DFT results

## Ta3N4H (space group P-3m1), no spin
r2SCAN+rVV10 results
volume: 10.2 Å³/atom

## HeTi8C4 (space group R-3m, rhombohedral)
r²SCAN results
volume: 12.6 Å³/atom

## Ru2AlSi2 (space group P4/mmm, tetragonal)
r²SCAN results
volume: 14.0 Å³/atom

## Cd2OCl2 (space group P-3m1, trigonal)
r2SCAN+rVV10 results
volume: 19.1 Å³/atom